Q: What does r2SCAN+rVV10 give for the reaction C2H4(g) → C2H4* (addition to dangling bonds; one C atom bonds to each site) at the two atoms of the upper terrace's last dimer (bare Si and bare Si) on stepped Si(001)-(2×1) with rebonded SB steps, H-terminated except at the reaction site (4.73 nm² cell)?
A: The interatomic distance of the shorter of the two new C-Si bonds after the reaction is 1.93 Å and the newly formed C-Si bond length in the product (longer of two) is 1.94 Å.